Computed values

According to r2SCAN-D4/SMD//B3LYP-D4, the aqueous reaction HF + Si(NH2)4 → NH3 + SiF(NH2)3 (undissociated molecules at 1 mol/L in pure water, no explicit solvent) (remark: checked against only a few measurements; the continuum hydrates HF too weakly) has a Gibbs free energy of reaction at 25 °C of -100.8 kJ/mol.

At the ωB97M-V/SMD//B3LYP-D4 level, the aqueous reaction H3PO4 + SiBr(SiH3)3 → HBr + Si(SiH3)3(OP(O)(OH)2) (undissociated molecules at 1 mol/L in pure water, no explicit solvent) (remark: checked against only a few measurements) shows a Gibbs free energy of reaction at 25 °C of 26.6 kJ/mol and an Eel(products) − Eel(reactants) of 22.5 kJ/mol.

At the ωB97M-V/SMD//B3LYP-D4 level, the NH2OH + Si(OH)2(SiH3)2 reaction yielding Si(OH)2(ONH2)(SiH3) + SiH4 in water (1 M undissociated species in pure water, implicit solvent only) (remark: checked against only a few measurements) shows a Gibbs free energy of reaction at 25 °C of -116.1 kJ/mol and an Eel(products) − Eel(reactants) of -112.9 kJ/mol.

At the ωB97M-V/C-PCM//B3LYP-D4 level, the SiF2(OH)(CH3) + HF reaction yielding CH4 + SiF3(OH) in water (1 M undissociated species in pure water, implicit solvent only) (remark: checked against only a few measurements) shows a Gibbs free energy of reaction at 25 °C of -114.1 kJ/mol.

According to DLPNO-CCSD(T)/CBS//B3LYP-D4 plus ωB97M-V/SMD solvation, the NH3 + GeH2(GeH3)2 reaction yielding H2 + GeH(NH2)(GeH3)2 in water (1 M undissociated species in pure water, implicit solvent only) (remark: checked against only a few measurements) has a Gibbs free energy of reaction at 25 °C of 34.3 kJ/mol.

According to ωB97M-V/SMD//B3LYP-D4, the reaction between H3PO4 and SiF2(OH)(OSiF3) in aqueous solution giving SiF3(OP(O)(OH)2) and SiF2(OH)2 (1 M undissociated species in pure water, implicit solvent only) (remark: checked against only a few measurements) has a Gibbs free energy of reaction at 25 °C of 13.4 kJ/mol and an Eel(products) − Eel(reactants) of 15.5 kJ/mol.

According to r2SCAN-D4/SMD//B3LYP-D4, the aqueous-phase reaction [Si(OH)3(BH3)]⁻ + H2O → [BH4]⁻ + Si(OH)4 (1 M undissociated species in pure water, implicit solvent only) (remark: checked against only a few measurements) has a Gibbs free energy of reaction at 25 °C of -112.5 kJ/mol.

At the ωB97M-V/C-PCM//B3LYP-D4 level, the aqueous reaction H3PO4 + H10N6OSi4 (SMILES O[Si]12N[SiH]3N[SiH](N[SiH](N3)N1)N2) → H13N6O5PSi4 (SMILES N[SiH]1N[SiH]2N[SiH](N1)N[Si](O)(OP(=O)(O)O)N2) (1 M undissociated species in pure water, implicit solvent only) (remark: checked against only a few measurements) shows a Gibbs free energy of reaction at 25 °C of -120.8 kJ/mol.

At the ωB97M-V/SMD//B3LYP-D4 level, the aqueous-phase reaction of In(OH)2(NHIn(OH)2(H2O))(H2O) with H2O2 to give In(OH)2(OOH)(H2O) and In(OH)2(NH2)(H2O) (1 M undissociated species in pure water, implicit solvent only) (remark: checked against only a few measurements) shows a Gibbs free energy of reaction at 25 °C of 7.1 kJ/mol and an Eel(products) − Eel(reactants) of 25.8 kJ/mol.

According to DLPNO-CCSD(T)/CBS//B3LYP-D4 plus ωB97M-V/SMD solvation, the aqueous reaction Si(CH3)3(OSi(OH)3) + HCl → SiCl(CH3)3 + Si(OH)4 (undissociated molecules at 1 mol/L in pure water, no explicit solvent) (remark: checked against only a few measurements) has a Gibbs free energy of reaction at 25 °C of -8.4 kJ/mol.

At the ωB97M-V/C-PCM//B3LYP-D4 level, the H2O2 + Ge(SiH3)(OSiH3)3 reaction yielding H2O + Ge(OSiH3)4 in water (1 M undissociated species in pure water, implicit solvent only) (remark: checked against only a few measurements) shows a Gibbs free energy of reaction at 25 °C of -435.2 kJ/mol.

At the LC-ωPBE-D3(BJ)/SMD//B3LYP-D4 level, the aqueous reaction HF + H9FN6Si4 (SMILES F[Si]12N[SiH]3N[SiH](N[SiH](N3)N1)N2) → H10F2N6Si4 (SMILES N[SiH]1N[SiH]2N[SiH](N1)N[Si](F)(F)N2) (undissociated molecules at 1 mol/L in pure water, no explicit solvent) (remark: checked against only a few measurements; the continuum hydrates HF too weakly) shows a Gibbs free energy of reaction at 25 °C of -128.1 kJ/mol.

According to PBE0-D3(BJ)/SMD//B3LYP-D4, the aqueous reaction H7FO12Si8 (SMILES F[Si]12O[SiH]3O[SiH]4O[SiH]5O[SiH](O3)O[SiH](O[SiH](O5)O[SiH](O4)O1)O2) + H3PO4 → H10FO16PSi8 (SMILES O=P(O)(O)O[Si]1(F)O[SiH]2O[SiH]3O[SiH](O)O[SiH]4O[SiH](O3)O[SiH](O2)O[SiH](O4)O1) (undissociated molecules at 1 mol/L in pure water, no explicit solvent) (remark: checked against only a few measurements) has a Gibbs free energy of reaction at 25 °C of 23.3 kJ/mol.

At the DLPNO-CCSD(T)/CBS//B3LYP-D4 plus ωB97M-V/SMD solvation level, the HCl + SiF3(OSiH3) reaction yielding SiF3Cl + SiH3(OH) in water (1 M undissociated species in pure water, implicit solvent only) (remark: checked against only a few measurements) shows a Gibbs free energy of reaction at 25 °C of 36.4 kJ/mol.

At the DLPNO-CCSD(T)/CBS//B3LYP-D4 plus ωB97M-V/SMD solvation level, the NH3 + Si(OH)2(SiH3)2 reaction yielding Si(OH)2(NH2)(SiH3) + SiH4 in water (1 M undissociated species in pure water, implicit solvent only) (remark: checked against only a few measurements) shows a Gibbs free energy of reaction at 25 °C of -77.5 kJ/mol.

At the DLPNO-CCSD(T)/CBS//B3LYP-D4 plus ωB97M-V/SMD solvation level, the aqueous reaction HF + SiF2(NH2)(NHSiH3) → SiH3(NH2) + SiF3(NH2) (undissociated molecules at 1 mol/L in pure water, no explicit solvent) (remark: checked against only a few measurements; the continuum hydrates HF too weakly) shows a Gibbs free energy of reaction at 25 °C of -59.2 kJ/mol.

According to ωB97M-V/SMD//B3LYP-D4, the aqueous reaction HF + Si(OH)2(NH2)(N(SiH3)2) → SiF(OH)2(NH2) + SiH3(NHSiH3) (undissociated molecules at 1 mol/L in pure water, no explicit solvent) (remark: checked against only a few measurements; the continuum hydrates HF too weakly) has a Gibbs free energy of reaction at 25 °C of -78.3 kJ/mol and an Eel(products) − Eel(reactants) of -65.5 kJ/mol.

According to ωB97M-V/SMD//B3LYP-D4, the HF + SiF2(CH2SiH3)2 reaction yielding SiH3(CH3) + SiF3(CH2SiH3) in water (1 M undissociated species in pure water, implicit solvent only) (remark: checked against only a few measurements; the continuum hydrates HF too weakly) has a Gibbs free energy of reaction at 25 °C of -121.1 kJ/mol and an Eel(products) − Eel(reactants) of -115.8 kJ/mol.

According to ωB97M-V/SMD//B3LYP-D4, the Cl2 + SiH2(SiH3)2 reaction yielding HCl + SiHCl(SiH3)2 in water (1 M undissociated species in pure water, implicit solvent only) (remark: checked against only a few measurements) has a Gibbs free energy of reaction at 25 °C of -268.5 kJ/mol and an Eel(products) − Eel(reactants) of -272.0 kJ/mol.

At the PBE0-D3(BJ)/SMD//B3LYP-D4 level, the aqueous reaction SiF3(N(SiH3)2) + H2SO4 → SiF3(OS(O)2(OH)) + SiH3(NHSiH3) (undissociated molecules at 1 mol/L in pure water, no explicit solvent) (remark: checked against only a few measurements) shows a Gibbs free energy of reaction at 25 °C of 13.3 kJ/mol.

At the LC-ωPBE-D3(BJ)/SMD//B3LYP-D4 level, the CH3C(O)OOH + GeH(OH)(SiH3)2 reaction yielding CH3COOH + GeH(OH)(SiH3)(OSiH3) in water (1 M undissociated species in pure water, implicit solvent only) (remark: checked against only a few measurements) shows a Gibbs free energy of reaction at 25 °C of -445.3 kJ/mol.

At the PBE0-D3(BJ)/SMD//B3LYP-D4 level, the H2O2 + SiH(OH)(PH2)(SiH3) reaction yielding H2O + Si(OH)2(PH2)(SiH3) in water (1 M undissociated species in pure water, implicit solvent only) (remark: checked against only a few measurements) shows a Gibbs free energy of reaction at 25 °C of -429.6 kJ/mol.

According to LC-ωPBE-D3(BJ)/SMD//B3LYP-D4, the H3PO4 + GeCl3(OGeH3) reaction yielding P(O)(OH)2(OGeCl3) + GeH3(OH) in water (1 M undissociated species in pure water, implicit solvent only) (remark: checked against only a few measurements) has a Gibbs free energy of reaction at 25 °C of 22.0 kJ/mol.

According to ωB97M-V/C-PCM//B3LYP-D4, the aqueous-phase process SiF2(NHSiH3)2 + H3PO4 → SiH3(NH2) + SiF2(NHSiH3)(OP(O)(OH)2) (1 M undissociated species in pure water, implicit solvent only) (remark: checked against only a few measurements) has a Gibbs free energy of reaction at 25 °C of -19.4 kJ/mol.

At the ωB97M-V/C-PCM//B3LYP-D4 level, the HF + GeH2(OH)(SiH3) reaction yielding GeH2F(OH) + SiH4 in water (1 M undissociated species in pure water, implicit solvent only) (remark: checked against only a few measurements) shows a Gibbs free energy of reaction at 25 °C of -63.5 kJ/mol.

According to ωB97M-V/C-PCM//B3LYP-D4, the SiH(OH)(CH3)(SiH3) + H2O reaction yielding Si(OH)2(CH3)(SiH3) + H2 in water (1 M undissociated species in pure water, implicit solvent only) (remark: checked against only a few measurements) has a Gibbs free energy of reaction at 25 °C of -91.3 kJ/mol.

At the ωB97M-V/SMD//B3LYP-D4 level, the SiF(SiH3)3 + H2O2 reaction yielding HF + Si(OOH)(SiH3)3 in water (1 M undissociated species in pure water, implicit solvent only) (remark: checked against only a few measurements; the continuum hydrates HF too weakly) shows a Gibbs free energy of reaction at 25 °C of 45.1 kJ/mol and an Eel(products) − Eel(reactants) of 41.7 kJ/mol.

At the LC-ωPBE-D3(BJ)/SMD//B3LYP-D4 level, the reaction H2O + B(OH)2(OB(OH)2) → 2 B(OH)3 in aqueous solution (1 M undissociated species in pure water, implicit solvent only) (remark: checked against only a few measurements) shows a Gibbs free energy of reaction at 25 °C of -20.3 kJ/mol.

At the PBE0-D3(BJ)/SMD//B3LYP-D4 level, the aqueous reaction SiHF(SiH3)2 + H2O → HF + SiH(OH)(SiH3)2 (undissociated molecules at 1 mol/L in pure water, no explicit solvent) (remark: checked against only a few measurements; the continuum hydrates HF too weakly) shows a Gibbs free energy of reaction at 25 °C of 29.0 kJ/mol.

At the PBE0-D3(BJ)/SMD//B3LYP-D4 level, the exchange reaction Nb(O)(OH)2(ONb(O)(OH)2) + H3PO4 → P(O)(OH)2(ONb(O)(OH)2) + Nb(O)(OH)3 in aqueous medium (1 M undissociated species in pure water, implicit solvent only) (remark: checked against only a few measurements) shows a Gibbs free energy of reaction at 25 °C of 1.8 kJ/mol.

According to ωB97M-V/C-PCM//B3LYP-D4, the aqueous reaction SiF(OSiH3)3 + NH3 → HF + Si(NH2)(OSiH3)3 (undissociated molecules at 1 mol/L in pure water, no explicit solvent) (remark: checked against only a few measurements) has a Gibbs free energy of reaction at 25 °C of 80.8 kJ/mol.

According to DLPNO-CCSD(T)/CBS//B3LYP-D4 plus ωB97M-V/SMD solvation, the H2O + SiH(GeH3)2(SiH3) reaction yielding SiH(OH)(GeH3)(SiH3) + GeH4 in water (1 M undissociated species in pure water, implicit solvent only) (remark: checked against only a few measurements) has a Gibbs free energy of reaction at 25 °C of -41.5 kJ/mol.